[optB88-vdW//rev-vdW-DF2] COH(ads) on Ru(10-11) (remark: the same calculation in rev-vdW-DF2 missed its lab check): formation energy w.r.t. CH4(g) + H2O(g) + H2(g) = 0.56 eV
[rev-vdW-DF2] CH3CH(CH)NC(CH3)NCH(CH2)CH3 adsorbed on Co(0001) (remark: this method missed its lab check): formation energy w.r.t. CH4(g) + NH3(g) + H2(g) = 6.70 eV
[rev-vdW-DF2] BO adsorbed on the (111) facet of CoSi2 with Si as the terminating layer (remark: this method missed its lab check): formation energy w.r.t. BH3(g) + H2O(g) + H2(g) = -1.87 eV
[RPBE//rev-vdW-DF2] CH3NC(ads) on Ni(111) (remark: the same calculation in rev-vdW-DF2 missed its lab check): formation energy w.r.t. CH4(g) + NH3(g) + H2(g) = 3.04 eV